Computed values

compound, case, functional, remark, result
C vacancy with added 3 H near the interface of SiO2 on the polar faces of 4H-SiC, "4H-SiC(0001) Si-face/SiO2, interface no. 1, 3.8 Å on the semiconductor side", HSE06 hybrid DFT, one site in one model; not checked against measurements, "passivation reaction energy referenced to H2 molecules, with the Fermi level at midgap of 4H-SiC (negative = exothermic) -0.79 eV"
V_O carrying 2 extra H atoms near the Al2O3/GaN(0001) heterointerface, "1.1 Å into amorphous Al2O3 from interface 1 (Ga face, (0001), of GaN)", HISS, one site in one model; includes a wider rearrangement of the stack; a lower structure may be missing; not checked against measurements, "E_pass (vs. H2 molecules, E_F at GaN midgap, exothermic if negative) -0.44 eV"
F on N's site with added H near the interface of Si3N4 on the polar faces of GaN, "1.2 Å into the GaN from interface 1, the Ga face, (0001), of GaN against Si3N4", r2SCAN meta-GGA, one site in one model; its depth differs with its charge; not checked against measurements, "E_pass (vs. H2 molecules, E_F at GaN midgap, exothermic if negative) 0.06 eV"
N vacancy near the Si3N4-on-Si(001) interface after H addition to the defect, "depth in a-Si3N4 = 3.7 Å, relative to interface 1", r2SCAN meta-GGA, one site in one model; not checked against measurements, "passivation energy E_pass vs. molecular H2 (E_F = E_v + E_g/2 of Si, exothermic if negative) -0.76 eV"